{"formula": "cubic Ca₆HfO₈", "sg": "Fm3̄m, No. 225", "case": "p-type carriers", "xc": "r2SCAN + spin-orbit coupling", "Seebeck coefficient at 300 K (doping 1e+18 per cm³) [μV/K]": 754, "Seebeck coefficient at 300 K (doping 1e+19 per cm³) [μV/K]": 556, "Seebeck coefficient at 300 K (doping 1e+20 per cm³) [μV/K]": 359, "Seebeck coefficient at 300 K (doping 1e+21 per cm³) [μV/K]": 174}
{"formula": "orthorhombic CsPSeS₂", "sg": "Immm, No. 71", "case": "at a temperature of 300 K", "xc": "r2SCAN+rVV10", "median free path (heat carriers) [nm]": 8.9, "median speed (heat carriers) [km/s]": 1.6, "median lifetime (heat carriers) [ps]": 4.6}